Relaxed structures from a DFT study of Mg at the coincidence interface of W(001) with TiN(001)

They can include metastable forms and reference structures, such as a clean host or a free molecule. Learned potentials proposed many of the starting structures, and made any amorphous part.

A periodic cell (1 Mg and 127 W atoms), relaxed in r2SCAN:
128
Lattice="12.676 0 0 0 12.676 0 0 0 12.676" pbc="T T T"
Mg -0.001 0.001 -0.001
W 3.138 0.001 0
W 6.338 0 0
W 9.537 0 -0.001
W 0 3.141 0
W 3.172 3.173 0
W 6.337 3.169 0
W 9.503 3.173 0
W 0 6.338 0
W 3.168 6.339 0
W 6.338 6.338 0
W 9.507 6.338 0
W 0 9.535 0
W 3.172 9.504 0
W 6.338 9.508 0
W 9.503 9.504 0
W 1.606 1.608 1.607
W 4.758 1.584 1.584
W 7.916 1.584 1.584
W 11.068 1.608 1.606
W 1.583 4.76 1.583
W 4.752 4.753 1.585
W 7.922 4.753 1.584
W 11.092 4.76 1.583
W 1.583 7.918 1.584
W 4.753 7.924 1.584
W 7.923 7.924 1.584
W 11.092 7.917 1.583
W 1.607 11.07 1.607
W 4.759 11.093 1.583
W 7.917 11.092 1.584
W 11.068 11.069 1.607
W -0.001 0 3.138
W 3.172 0 3.172
W 6.337 0 3.168
W 9.504 0 3.171
W 0 3.173 3.172
W 3.167 3.168 3.167
W 6.337 3.169 3.168
W 9.508 3.168 3.167
W 0 6.338 3.168
W 3.168 6.338 3.168
W 6.337 6.338 3.171
W 9.507 6.338 3.168
W 0 9.504 3.172
W 3.167 9.509 3.168
W 6.337 9.508 3.168
W 9.508 9.509 3.167
W 1.583 1.585 4.759
W 4.752 1.584 4.753
W 7.923 1.584 4.752
W 11.092 1.584 4.758
W 1.584 4.754 4.753
W 4.753 4.754 4.754
W 7.922 4.754 4.753
W 11.091 4.753 4.753
W 1.584 7.924 4.753
W 4.753 7.923 4.754
W 7.922 7.923 4.754
W 11.092 7.924 4.753
W 1.583 11.093 4.759
W 4.752 11.093 4.753
W 7.923 11.093 4.752
W 11.091 11.092 4.758
W 0 0 6.338
W 3.168 0 6.338
W 6.338 0 6.338
W 9.508 0 6.337
W 0 3.169 6.338
W 3.168 3.169 6.338
W 6.337 3.172 6.338
W 9.507 3.169 6.337
W 0 6.338 6.338
W 3.172 6.338 6.338
W 6.338 6.338 6.338
W 9.503 6.339 6.338
W 0 9.508 6.338
W 3.168 9.508 6.338
W 6.338 9.504 6.338
W 9.508 9.508 6.337
W 1.584 1.585 7.917
W 4.753 1.584 7.923
W 7.923 1.584 7.923
W 11.092 1.584 7.917
W 1.584 4.753 7.923
W 4.754 4.754 7.922
W 7.922 4.754 7.921
W 11.091 4.753 7.923
W 1.584 7.924 7.923
W 4.753 7.923 7.922
W 7.922 7.922 7.922
W 11.091 7.923 7.922
W 1.584 11.093 7.917
W 4.752 11.093 7.923
W 7.923 11.093 7.922
W 11.092 11.092 7.916
W 0 0 9.537
W 3.172 0.001 9.504
W 6.338 0.001 9.507
W 9.504 0.001 9.503
W 0 3.173 9.503
W 3.167 3.168 9.508
W 6.338 3.169 9.507
W 9.508 3.168 9.507
W 0 6.339 9.507
W 3.168 6.339 9.507
W 6.338 6.339 9.504
W 9.508 6.338 9.507
W -0.001 9.504 9.503
W 3.167 9.509 9.508
W 6.338 9.508 9.507
W 9.508 9.509 9.508
W 1.607 1.608 11.068
W 4.759 1.584 11.091
W 7.917 1.584 11.092
W 11.068 1.607 11.068
W 1.584 4.76 11.092
W 4.753 4.753 11.092
W 7.922 4.753 11.091
W 11.092 4.759 11.092
W 1.583 7.917 11.093
W 4.753 7.923 11.091
W 7.923 7.924 11.091
W 11.092 7.917 11.092
W 1.607 11.069 11.069
W 4.759 11.093 11.091
W 7.917 11.093 11.092
W 11.069 11.069 11.068

A periodic cell (1 Mg and 128 W atoms), relaxed in r2SCAN:
129
Lattice="12.676 0 0 0 12.676 0 0 0 12.676" pbc="T T T"
Mg 7.386 5.293 1.053
W 11.114 1.562 1.544
W 1.579 1.597 1.573
W 4.729 1.601 1.567
W 7.91 1.568 1.578
W 1.566 4.771 1.573
W 4.694 4.788 1.556
W 11.11 4.767 1.576
W 1.556 7.943 1.57
W 11.078 7.948 1.567
W 4.698 7.979 1.571
W 7.89 7.985 1.557
W 1.571 11.107 1.572
W 4.734 11.121 1.569
W 7.906 11.112 1.573
W 11.081 11.098 1.573
W 8.656 4.024 2.32
W 3.163 0.015 3.158
W 6.318 0.01 3.161
W 0.027 3.164 3.18
W 3.142 3.186 3.159
W 6.248 3.183 3.162
W 3.135 6.36 3.152
W 6.292 6.386 3.169
W 9.493 6.432 3.159
W 12.666 6.358 3.16
W 3.152 9.525 3.154
W 6.316 9.541 3.151
W 9.491 9.535 3.159
W 12.662 9.515 3.158
W 0.028 12.649 3.156
W 9.512 12.65 3.179
W 9.959 2.711 3.631
W 4.731 1.599 4.747
W 1.579 4.771 4.748
W 4.729 4.776 4.744
W 1.571 7.936 4.74
W 4.736 7.94 4.733
W 7.9 7.948 4.744
W 11.079 7.945 4.746
W 4.74 11.106 4.739
W 7.905 11.097 4.749
W 1.614 1.584 4.761
W 7.875 1.561 4.783
W 7.909 4.767 4.776
W 11.113 4.798 4.779
W 1.592 11.085 4.75
W 11.092 11.064 4.76
W 11.319 1.363 4.985
W 3.169 0.008 6.336
W 6.315 0.015 6.33
W 3.163 3.187 6.329
W 6.318 3.184 6.334
W 3.151 6.358 6.32
W 6.318 6.359 6.319
W 9.493 6.359 6.333
W 12.661 6.361 6.328
W 3.158 9.52 6.32
W 6.319 9.526 6.32
W 9.491 9.515 6.33
W 12.668 9.508 6.336
W 0.029 3.19 6.372
W 9.512 3.164 6.371
W 0.068 12.61 6.412
W 9.488 12.65 6.371
W 1.592 1.595 7.935
W 4.74 1.604 7.915
W 7.906 1.596 7.923
W 1.57 4.773 7.914
W 4.734 4.775 7.899
W 7.905 4.771 7.909
W 11.08 4.771 7.922
W 1.562 7.934 7.906
W 4.728 7.949 7.893
W 7.903 7.943 7.9
W 11.072 7.936 7.915
W 1.595 11.083 7.939
W 4.744 11.113 7.906
W 7.905 11.106 7.914
W 11.083 11.085 7.934
W 11.093 1.584 7.958
W 6.303 6.374 9.446
W 3.157 0.024 9.5
W 6.319 0.025 9.494
W 9.491 0.015 9.507
W 12.668 0.008 9.513
W 3.153 3.191 9.495
W 6.317 3.192 9.479
W 9.491 3.186 9.486
W 12.662 3.187 9.506
W 3.131 6.361 9.474
W 9.484 6.362 9.478
W 12.652 6.358 9.494
W 3.131 9.546 9.475
W 6.316 9.546 9.474
W 9.486 9.526 9.496
W 12.653 9.52 9.5
W 4.698 4.775 11.04
W 7.889 4.788 11.037
W 4.663 8.014 11.006
W 7.904 7.978 11.042
W 1.572 1.605 11.083
W 4.736 1.613 11.079
W 7.9 1.6 11.072
W 11.079 1.599 11.075
W 1.556 4.775 11.077
W 11.077 4.778 11.072
W 1.55 7.949 11.072
W 11.066 7.941 11.08
W 1.563 11.114 11.088
W 4.729 11.127 11.072
W 7.902 11.121 11.078
W 11.072 11.106 11.083
W 6.083 6.59 12.428
W 6.293 3.175 12.636
W 9.495 3.183 12.591
W 3.102 6.374 12.646
W 9.503 6.386 12.635
W 6.304 9.573 12.647
W 3.151 0.025 12.662
W 6.319 0.025 12.662
W 9.493 0.011 12.663
W 12.662 0.015 12.66
W 3.136 3.193 12.659
W 12.666 3.184 12.661
W 12.653 6.359 12.66
W 3.131 9.547 12.658
W 9.485 9.542 12.66
W 12.653 9.525 12.663

A periodic cell (1 Mg, 36 N, 36 Ti and 70 W atoms), relaxed in r2SCAN with the first 26 atoms held:
143
Lattice="6.3378 6.3378 0 -6.3378 6.3378 0 -0.3245 -0.1591 23.2528" pbc="T T T"
N -2.118 2.062 18.87
N -2.119 6.201 18.91
Ti 0.068 2.067 19.05
Ti -2.116 4.141 18.964
Ti 2.026 4.206 18.97
Ti -4.272 6.193 19.004
Ti 0.036 6.19 19.003
Ti 2.041 8.398 19.037
Ti 0.068 10.536 18.996
N -4.201 4.13 19.093
N -0.037 4.132 19.072
Ti 4.22 6.175 19.131
N -6.37 6.317 19.1
N 2.133 6.314 19.102
N -4.193 8.297 19.132
N -0.04 8.288 19.119
Ti -2.117 8.389 19.137
N -2.12 10.441 19.359
W -0.519 0.673 21.23
W -3.765 3.986 21.232
W -0.496 3.985 21.228
W 2.596 7.008 21.234
W -3.68 7.329 21.275
W -0.574 7.338 21.261
W 2.849 3.907 21.353
W -0.785 10.265 21.368
W -0.226 0.973 1.128
W -3.39 4.134 1.12
W -0.239 4.133 1.116
W 2.925 4.137 1.149
W -3.41 7.286 1.137
W -0.219 7.287 1.136
W 2.933 7.312 1.128
W -0.218 10.475 1.152
W 1.345 2.546 2.7
W -1.818 2.552 2.674
W -4.986 5.717 2.703
W -1.819 5.711 2.678
W 1.349 5.717 2.699
W 4.519 5.724 2.72
W -1.819 8.884 2.735
W 1.356 8.885 2.702
W -0.238 0.963 4.288
W -3.407 4.132 4.287
W -0.236 4.132 4.282
W 2.932 4.132 4.286
W -3.409 7.298 4.291
W -0.237 7.301 4.29
W 2.931 7.302 4.289
W -0.238 10.47 4.289
W -1.826 2.546 5.827
W -1.827 5.717 5.827
W 1.346 2.545 5.868
W -4.995 5.711 5.877
W 1.346 5.718 5.867
W 4.509 5.713 5.889
W -1.829 8.888 5.894
W 1.343 8.889 5.876
W -0.243 0.958 7.443
W -0.232 4.132 7.437
W 2.925 4.13 7.438
W -0.243 7.304 7.444
W -0.254 10.468 7.435
W -3.415 4.131 7.461
W -3.418 7.301 7.454
W 2.92 7.299 7.454
W -1.797 2.516 8.925
W -1.797 5.745 8.926
W 1.327 2.562 9.067
W -5.031 5.706 9.07
W 1.328 5.698 9.066
W 4.491 5.715 9.085
W -1.848 8.881 9.088
W 1.308 8.893 9.068
W 2.792 4.13 10.541
W -0.251 10.466 10.519
W -0.324 1.191 10.567
Mg -3.059 4.129 10.592
W -0.321 7.07 10.566
W -3.421 7.172 10.555
W 2.924 7.422 10.555
N -0.031 1.972 12.565
N -2.158 4.133 12.634
Ti -0.027 4.133 12.606
N 2.15 4.131 12.608
N -4.151 6.292 12.64
N -0.031 6.294 12.569
N 2.186 8.314 12.639
Ti -2.082 2.07 12.716
Ti -2.083 6.198 12.721
Ti 2.045 6.18 12.709
Ti -4.293 8.422 12.705
N 0 10.469 12.672
Ti -6.259 6.169 12.774
N 4.232 6.225 12.792
N -2.104 8.381 12.808
Ti 0.078 8.431 12.772
Ti -2.065 10.47 12.806
Ti -4.264 4.133 12.869
Ti -0.004 2.011 14.737
N 0.003 4.133 14.709
Ti -0.006 6.255 14.75
N -2.105 2.027 14.797
N -4.22 4.133 14.836
Ti -2.103 4.133 14.782
Ti 2.116 4.132 14.797
N -2.105 6.238 14.802
N 2.111 6.238 14.82
N -6.333 6.251 14.842
Ti -4.195 6.284 14.792
Ti 4.212 6.276 14.78
Ti -2.127 8.33 14.788
Ti 2.143 8.322 14.784
N -4.229 8.367 14.825
N 0.005 8.355 14.844
N -2.113 10.471 14.869
Ti -0.012 10.47 14.852
N 0.011 2.025 16.911
Ti -4.216 4.12 16.893
N -2.109 4.133 16.897
Ti -0.01 4.12 16.881
N 2.111 4.133 16.914
N 0.001 6.245 16.898
N -4.228 6.252 16.918
N 2.1 8.356 16.927
N -0.008 10.469 16.949
Ti -2.106 1.979 16.961
N 4.224 6.226 16.97
Ti -6.367 6.28 16.96
Ti -2.111 6.302 16.95
Ti 2.136 6.271 16.96
Ti -0.037 8.346 16.978
Ti -4.198 8.358 16.984
N -2.115 8.378 16.983
Ti -2.122 10.46 17.016
W -2.136 2.384 22.718
W -2.134 5.562 22.722
W 1.021 5.551 22.748
W 1.015 2.393 22.763
W -5.292 5.549 22.751
W 4.198 5.588 22.84
W 1.051 8.735 22.764
W -2.135 8.702 22.903

A periodic cell (1 Mg, 36 N, 36 Ti and 70 W atoms), relaxed in r2SCAN with the first 26 atoms held:
143
Lattice="6.3378 6.3378 0 -6.3378 6.3378 0 -0.3245 -0.1591 23.2528" pbc="T T T"
N -2.118 2.062 18.87
N -2.119 6.201 18.91
Ti 0.068 2.067 19.05
Ti -2.116 4.141 18.964
Ti 2.026 4.206 18.97
Ti -4.272 6.193 19.004
Ti 0.036 6.19 19.003
Ti 2.041 8.398 19.037
Ti 0.068 10.536 18.996
N -4.201 4.13 19.093
N -0.037 4.132 19.072
Ti 4.22 6.175 19.131
N -6.37 6.317 19.1
N 2.133 6.314 19.102
N -4.193 8.297 19.132
N -0.04 8.288 19.119
Ti -2.117 8.389 19.137
N -2.12 10.441 19.359
W -0.519 0.673 21.23
W -3.765 3.986 21.232
W -0.496 3.985 21.228
W 2.596 7.008 21.234
W -3.68 7.329 21.275
W -0.574 7.338 21.261
W 2.849 3.907 21.353
W -0.785 10.265 21.368
W -0.213 0.962 1.128
W -3.377 4.123 1.117
W -0.228 4.123 1.115
W -3.395 7.274 1.135
W -0.207 7.277 1.131
W 2.945 7.302 1.126
W -0.204 10.464 1.15
W 2.937 4.127 1.152
W -1.801 2.537 2.673
W 1.363 2.531 2.692
W -4.965 5.7 2.702
W -1.801 5.696 2.682
W 1.366 5.703 2.696
W 4.537 5.709 2.716
W -1.8 8.867 2.733
W 1.374 8.87 2.702
W -0.213 0.94 4.29
W -3.382 4.111 4.283
W -0.212 4.112 4.278
W 2.957 4.111 4.293
W -3.384 7.277 4.288
W -0.212 7.28 4.28
W 2.955 7.282 4.285
W -0.212 10.447 4.286
W -1.794 2.517 5.825
W 1.376 2.515 5.838
W -4.97 5.69 5.877
W -1.794 5.691 5.85
W 1.378 5.691 5.86
W 4.547 5.693 5.882
W -1.797 8.859 5.89
W 1.368 8.857 5.877
W -3.376 4.098 7.434
W -0.197 4.102 7.428
W 2.967 4.1 7.442
W -3.377 7.266 7.45
W -0.207 7.271 7.433
W 2.954 7.268 7.448
W -0.216 10.435 7.432
W -0.203 0.927 7.472
W -1.805 2.531 8.926
W 1.428 2.548 8.968
W -1.767 5.662 9.006
W -4.96 5.642 9.074
W 1.354 5.676 9.056
W 4.528 5.662 9.065
W -1.787 8.827 9.087
W 1.363 8.86 9.069
W 2.808 4.084 10.549
W 2.923 7.391 10.54
W -0.207 10.412 10.515
Mg -0.214 1.195 10.606
W -3.016 4.043 10.563
W -0.253 7.055 10.555
W -3.423 7.173 10.553
N -2.187 4.136 12.536
N -0.039 1.997 12.642
Ti -0.03 4.127 12.62
N 2.132 4.144 12.605
N -0.05 6.304 12.572
Ti -2.1 2.063 12.73
Ti -2.11 6.216 12.691
Ti 2.025 6.196 12.704
N -4.216 6.35 12.652
N 2.131 8.312 12.677
Ti -4.304 8.437 12.737
N -0.033 10.495 12.672
Ti -4.33 4.209 12.778
N 4.226 6.275 12.78
N -2.117 8.392 12.82
Ti 0.023 8.436 12.793
Ti -2.076 10.501 12.798
Ti -6.351 6.225 12.876
Ti -2.145 4.142 14.726
N -0.018 4.15 14.711
Ti -0.021 6.26 14.749
N -2.127 2.041 14.798
Ti -0.016 2.043 14.794
Ti 2.11 4.148 14.801
N -4.239 4.15 14.818
N -2.12 6.249 14.788
Ti -4.202 6.291 14.799
N 2.088 6.254 14.822
Ti 4.17 6.287 14.805
Ti -2.15 8.344 14.797
Ti 2.129 8.347 14.78
N -4.246 8.38 14.84
N -0.014 8.366 14.848
N -6.356 6.264 14.865
N -2.13 10.485 14.871
Ti -0.025 10.477 14.856
N 0.003 2.036 16.933
Ti -4.221 4.126 16.909
N -2.121 4.141 16.878
Ti -0.025 4.129 16.874
N 2.102 4.14 16.918
Ti -6.374 6.284 16.947
N -4.234 6.257 16.92
N -0.008 6.252 16.898
N 2.09 8.364 16.928
Ti -2.117 1.994 16.957
N 4.214 6.234 16.973
Ti -2.117 6.299 16.95
Ti 2.126 6.276 16.966
Ti -4.203 8.365 16.985
N -2.121 8.382 16.985
Ti -0.046 8.351 16.978
Ti -2.126 10.466 17.025
N -0.014 10.476 16.951
W -2.128 2.378 22.717
W -5.287 5.546 22.749
W 1.029 5.544 22.746
W -2.126 5.559 22.723
W 1.021 2.387 22.76
W 4.206 5.585 22.839
W 1.057 8.728 22.766
W -2.13 8.698 22.902

A periodic cell (1 Mg, 36 N, 36 Ti and 70 W atoms), relaxed in r2SCAN with the first 26 atoms held:
143
Lattice="6.3378 6.3378 0 -6.3378 6.3378 0 -0.3245 -0.1591 23.2528" pbc="T T T"
N -2.118 2.062 18.87
N -2.119 6.201 18.91
Ti 0.068 2.067 19.05
Ti -2.116 4.141 18.964
Ti 2.026 4.206 18.97
Ti -4.272 6.193 19.004
Ti 0.036 6.19 19.003
Ti 2.041 8.398 19.037
Ti 0.068 10.536 18.996
N -4.201 4.13 19.093
N -0.037 4.132 19.072
Ti 4.22 6.175 19.131
N -6.37 6.317 19.1
N 2.133 6.314 19.102
N -4.193 8.297 19.132
N -0.04 8.288 19.119
Ti -2.117 8.389 19.137
N -2.12 10.441 19.359
W -0.519 0.673 21.23
W -3.765 3.986 21.232
W -0.496 3.985 21.228
W 2.596 7.008 21.234
W -3.68 7.329 21.275
W -0.574 7.338 21.261
W 2.849 3.907 21.353
W -0.785 10.265 21.368
W -0.214 0.985 1.125
W -3.378 4.146 1.118
W -0.228 4.144 1.115
W -3.398 7.298 1.135
W -0.207 7.299 1.135
W 2.947 7.326 1.127
W -0.205 10.488 1.15
W 2.937 4.149 1.151
W -1.801 2.569 2.678
W 1.363 2.563 2.698
W -4.967 5.734 2.703
W -1.801 5.728 2.677
W 1.367 5.735 2.692
W 4.538 5.743 2.718
W -1.801 8.901 2.732
W 1.376 8.904 2.701
W -0.214 0.987 4.278
W -3.382 4.156 4.283
W -0.212 4.155 4.279
W 2.957 4.156 4.292
W -3.384 7.322 4.287
W -0.211 7.327 4.292
W 2.955 7.327 4.286
W -0.212 10.495 4.286
W -1.795 5.75 5.825
W 1.376 5.752 5.837
W -1.794 2.576 5.851
W 1.378 2.575 5.862
W -4.97 5.746 5.877
W 4.541 5.745 5.885
W -1.791 8.912 5.888
W 1.367 8.914 5.876
W -0.206 0.994 7.433
W -3.377 4.169 7.435
W -0.196 4.165 7.429
W 2.967 4.167 7.441
W -3.383 7.337 7.447
W -0.217 10.504 7.432
W -0.201 7.34 7.472
W 2.962 7.338 7.451
W -1.808 5.734 8.925
W -1.765 2.605 9.008
W 1.427 5.717 8.966
W 1.355 2.591 9.056
W -4.975 5.745 9.068
W 4.551 5.775 9.083
W -1.81 8.941 9.069
W 1.378 8.962 9.074
W 2.81 4.183 10.549
W -3.417 7.209 10.538
W -0.208 10.529 10.515
W -0.248 1.209 10.553
W -3.015 4.222 10.564
Mg -0.215 7.069 10.606
W 2.92 7.428 10.553
N -2.187 4.128 12.537
N -0.05 1.96 12.568
Ti -0.03 4.136 12.62
N 2.131 4.118 12.605
N -0.04 6.269 12.645
Ti -2.109 2.05 12.686
Ti -2.101 6.202 12.737
Ti 2.034 6.164 12.739
N -4.206 6.292 12.679
N 2.12 8.254 12.651
Ti -4.313 8.403 12.701
N -0.034 10.443 12.674
Ti -6.321 6.164 12.797
N 4.22 6.209 12.81
N -2.109 8.326 12.791
Ti -2.076 10.434 12.797
Ti 2.008 10.393 12.778
Ti -0.01 8.375 12.876
Ti -0.018 2.006 14.738
Ti -2.146 4.122 14.727
N -0.018 4.114 14.712
N -2.12 2.015 14.783
N -4.24 4.115 14.818
Ti 2.111 4.117 14.801
N -6.353 6.24 14.845
N -2.128 6.222 14.802
Ti -0.015 6.218 14.804
N 2.093 6.224 14.835
Ti -4.21 6.255 14.788
Ti 4.187 6.262 14.791
Ti -2.169 8.316 14.814
Ti 2.135 8.313 14.791
N -4.251 8.351 14.827
N -0.018 8.342 14.868
N -2.129 10.455 14.871
Ti -0.025 10.463 14.856
N 0.002 2.017 16.91
Ti -4.221 4.114 16.91
N -2.121 4.126 16.877
Ti -0.025 4.11 16.875
N 2.101 4.126 16.917
N -4.238 6.244 16.919
N -0.007 6.234 16.922
Ti -2.122 6.285 16.945
N 2.095 8.351 16.929
Ti -2.114 1.98 16.962
N 4.219 6.221 16.974
Ti -6.376 6.275 16.96
Ti 2.132 6.264 16.963
Ti -0.044 8.342 16.963
Ti -4.208 8.353 16.988
N -2.124 8.37 16.985
Ti -2.128 10.454 17.026
N -0.014 10.466 16.951
W -2.128 2.389 22.72
W -2.126 5.57 22.721
W 1.028 5.557 22.746
W 1.022 2.399 22.762
W -5.286 5.558 22.752
W 4.205 5.595 22.838
W 1.056 8.74 22.763
W -2.128 8.708 22.901

A periodic cell (1 Mg, 36 N, 36 Ti and 70 W atoms), relaxed in r2SCAN with the first 26 atoms held:
143
Lattice="6.3378 6.3378 0 -6.3378 6.3378 0 -0.3245 -0.1591 23.2528" pbc="T T T"
N -2.118 2.062 18.87
N -2.119 6.201 18.91
Ti 0.068 2.067 19.05
Ti -2.116 4.141 18.964
Ti 2.026 4.206 18.97
Ti -4.272 6.193 19.004
Ti 0.036 6.19 19.003
Ti 2.041 8.398 19.037
Ti 0.068 10.536 18.996
N -4.201 4.13 19.093
N -0.037 4.132 19.072
Ti 4.22 6.175 19.131
N -6.37 6.317 19.1
N 2.133 6.314 19.102
N -4.193 8.297 19.132
N -0.04 8.288 19.119
Ti -2.117 8.389 19.137
N -2.12 10.441 19.359
W -0.519 0.673 21.23
W -3.765 3.986 21.232
W -0.496 3.985 21.228
W 2.596 7.008 21.234
W -3.68 7.329 21.275
W -0.574 7.338 21.261
W 2.849 3.907 21.353
W -0.785 10.265 21.368
W -0.208 0.964 1.122
W -3.373 4.126 1.112
W -0.224 4.125 1.116
W 2.942 4.129 1.146
W -3.391 7.277 1.135
W -0.203 7.279 1.128
W 2.951 7.305 1.127
W -0.199 10.467 1.15
W -1.794 2.54 2.676
W 1.369 2.534 2.695
W -4.959 5.705 2.7
W -1.794 5.7 2.68
W 1.372 5.706 2.694
W 4.546 5.712 2.711
W -1.794 8.87 2.731
W 1.38 8.875 2.694
W -0.204 0.947 4.272
W -3.373 4.116 4.27
W -0.203 4.118 4.284
W 2.966 4.115 4.28
W -3.375 7.283 4.287
W -0.204 7.286 4.275
W 2.964 7.287 4.291
W -0.204 10.455 4.29
W -1.784 2.526 5.841
W -1.784 5.699 5.848
W 1.388 2.526 5.856
W -4.956 5.695 5.872
W 1.388 5.699 5.853
W 4.546 5.701 5.867
W -1.785 8.868 5.887
W 1.388 8.859 5.858
W -0.193 0.937 7.42
W -3.365 4.11 7.417
W -0.188 4.111 7.435
W 2.977 4.109 7.423
W -0.194 7.281 7.42
W -0.199 10.443 7.441
W -3.368 7.275 7.453
W 2.97 7.275 7.473
W -1.753 2.537 8.992
W 1.379 2.534 9.028
W -1.756 5.674 9.002
W 1.375 5.67 9.04
W 4.592 5.663 9.029
W 1.359 8.895 9.021
W -4.951 5.68 9.067
W -1.797 8.835 9.085
W -0.199 1.17 10.521
W -3.074 4.102 10.518
W 2.838 4.074 10.521
W -0.228 7.101 10.524
W -0.18 10.43 10.53
W -3.427 7.155 10.558
Mg 2.984 7.327 10.565
N -0.057 1.979 12.535
N -2.199 4.13 12.516
N -0.036 6.313 12.55
Ti -0.032 4.142 12.576
N 2.134 4.149 12.58
Ti -2.1 6.207 12.68
N -4.196 6.323 12.661
Ti -4.312 8.426 12.694
N -0.032 10.481 12.695
Ti -2.137 2.046 12.758
Ti -4.319 4.121 12.808
Ti -6.352 6.194 12.805
Ti 2.056 6.227 12.806
N 4.187 6.26 12.808
N 2.1 8.337 12.779
N -2.113 8.397 12.823
Ti 0.01 8.432 12.822
Ti -2.086 10.504 12.811
Ti -0.013 2.025 14.733
Ti -2.137 4.149 14.728
N -0.02 4.14 14.691
N -2.117 2.041 14.796
N -4.24 4.146 14.832
Ti 2.1 4.132 14.797
N -2.126 6.244 14.784
N 2.085 6.242 14.84
N -6.354 6.263 14.847
Ti -4.204 6.29 14.786
Ti -0.032 6.253 14.76
Ti 4.189 6.28 14.826
Ti -2.166 8.334 14.792
Ti 2.125 8.344 14.833
N -4.252 8.374 14.821
N -0.023 8.363 14.866
N -2.134 10.479 14.878
Ti -0.029 10.483 14.865
N 0.005 2.032 16.913
Ti -4.221 4.129 16.915
N -2.118 4.141 16.879
Ti -0.025 4.122 16.873
N 2.099 4.134 16.918
N -0.012 6.245 16.904
N -4.236 6.257 16.915
Ti -2.111 1.994 16.954
N 4.217 6.232 16.982
Ti -6.373 6.286 16.959
Ti -2.12 6.295 16.95
Ti 2.122 6.271 16.952
Ti -4.207 8.361 16.988
N -2.124 8.38 16.985
Ti -0.051 8.351 16.983
N 2.088 8.366 16.951
Ti -2.128 10.463 17.024
N -0.016 10.476 16.955
W -2.125 2.379 22.718
W -5.284 5.547 22.749
W 1.032 5.546 22.744
W -2.123 5.559 22.722
W 1.024 2.389 22.761
W 4.207 5.586 22.836
W 1.061 8.729 22.761
W -2.127 8.699 22.901

A periodic cell (1 Mg, 36 N, 36 Ti and 70 W atoms), relaxed in r2SCAN with the first 26 atoms held:
143
Lattice="6.3378 6.3378 0 -6.3378 6.3378 0 -0.3245 -0.1591 23.2528" pbc="T T T"
N -2.118 2.062 18.87
N -2.119 6.201 18.91
Ti 0.068 2.067 19.05
Ti -2.116 4.141 18.964
Ti 2.026 4.206 18.97
Ti -4.272 6.193 19.004
Ti 0.036 6.19 19.003
Ti 2.041 8.398 19.037
Ti 0.068 10.536 18.996
N -4.201 4.13 19.093
N -0.037 4.132 19.072
Ti 4.22 6.175 19.131
N -6.37 6.317 19.1
N 2.133 6.314 19.102
N -4.193 8.297 19.132
N -0.04 8.288 19.119
Ti -2.117 8.389 19.137
N -2.12 10.441 19.359
W -0.519 0.673 21.23
W -3.765 3.986 21.232
W -0.496 3.985 21.228
W 2.596 7.008 21.234
W -3.68 7.329 21.275
W -0.574 7.338 21.261
W 2.849 3.907 21.353
W -0.785 10.265 21.368
W -0.215 0.98 1.123
W -3.377 4.141 1.113
W -0.229 4.14 1.115
W 2.937 4.145 1.146
W -3.397 7.292 1.137
W -0.207 7.294 1.129
W 2.946 7.32 1.126
W -0.204 10.483 1.152
W -1.8 2.562 2.676
W 1.362 2.557 2.697
W -4.968 5.726 2.695
W -1.801 5.721 2.68
W 1.366 5.728 2.694
W 4.537 5.736 2.716
W -1.799 8.894 2.726
W 1.376 8.896 2.7
W -0.214 0.977 4.273
W -3.38 4.145 4.271
W -0.211 4.145 4.285
W 2.957 4.147 4.28
W -3.383 7.313 4.295
W -0.21 7.315 4.275
W 2.956 7.317 4.285
W -0.212 10.484 4.292
W -1.793 2.563 5.85
W -1.793 5.736 5.841
W 1.378 2.563 5.855
W -4.959 5.74 5.86
W 1.379 5.735 5.856
W 4.543 5.732 5.883
W -1.802 8.899 5.872
W 1.372 8.904 5.871
W -0.205 0.98 7.421
W -3.375 4.151 7.418
W -0.198 4.151 7.435
W 2.966 4.152 7.424
W -0.203 7.324 7.421
W -0.21 10.49 7.441
W -3.379 7.323 7.473
W 2.959 7.325 7.454
W -1.764 2.588 9.003
W 1.364 2.591 9.043
W -4.99 5.704 9.02
W -1.765 5.723 8.991
W 1.368 5.728 9.029
W -1.758 8.934 9.032
W 4.53 5.762 9.082
W 1.376 8.919 9.069
W -0.237 1.156 10.523
W -3.083 4.158 10.518
W 2.831 4.187 10.521
W -0.214 7.088 10.525
W -0.189 10.504 10.531
Mg -3.367 7.266 10.568
W 2.906 7.443 10.558
N -0.04 1.95 12.546
N -2.202 4.131 12.516
N -0.06 6.282 12.539
Ti -0.035 4.12 12.576
N 2.13 4.11 12.581
Ti -2.102 2.055 12.675
Ti 2.025 6.171 12.697
N 2.138 8.28 12.661
N -0.034 10.456 12.696
Ti -4.322 4.142 12.808
Ti -6.332 6.166 12.824
Ti -2.141 6.217 12.766
N 4.22 6.203 12.812
N -4.237 6.27 12.777
N -2.152 8.34 12.816
Ti -4.288 8.373 12.806
Ti -0.009 8.405 12.797
Ti -2.088 10.432 12.811
Ti -0.033 2.011 14.748
Ti -2.139 4.115 14.729
N -0.022 4.124 14.692
Ti -0.018 6.238 14.745
N -2.128 2.019 14.778
N -4.242 4.119 14.832
Ti 2.097 4.133 14.797
N -2.12 6.222 14.801
N 2.086 6.23 14.816
Ti -4.217 6.255 14.839
Ti 4.171 6.271 14.786
Ti -2.15 8.323 14.833
N -0.018 8.341 14.848
Ti 2.131 8.313 14.777
N -4.256 8.361 14.845
N -6.363 6.242 14.864
N -2.136 10.461 14.877
Ti -0.032 10.454 14.865
N -0.004 2.024 16.916
Ti -4.222 4.109 16.915
N -2.12 4.125 16.879
Ti -0.026 4.117 16.875
N 2.099 4.132 16.918
N -4.241 6.241 16.943
N -0.005 6.239 16.9
Ti -2.117 6.283 16.941
N 2.092 8.35 16.923
Ti -2.115 1.983 16.962
N 4.214 6.222 16.973
Ti -6.383 6.275 16.966
Ti 2.126 6.266 16.964
Ti -0.044 8.339 16.977
Ti -4.213 8.357 16.973
N -2.123 8.371 16.993
Ti -2.128 10.457 17.023
N -0.017 10.464 16.954
W -2.129 2.387 22.72
W -5.285 5.555 22.749
W -2.127 5.568 22.722
W 1.028 5.555 22.746
W 1.022 2.397 22.761
W 4.205 5.593 22.837
W 1.056 8.737 22.764
W -2.13 8.706 22.899
